First-principles data

Q: What does r2SCAN+rVV10 give for a surface Ru atom (bonded to 9 Ru, and to N of the adsorbate; 1.2 Å below the adsorbate-free surface's top heavy atom) beside intact adsorbed tBuNH2 on (2×2)-O/Ru(0001) (0.25 ML, hcp hollow) (surface coverage 0.99 nm⁻²)?
A: The shortest Ru–Ru bond length is 2.60 Å, the longest Ru–Ru bond length is 2.72 Å and the Ru–N bond length to the adsorbate is 2.25 Å.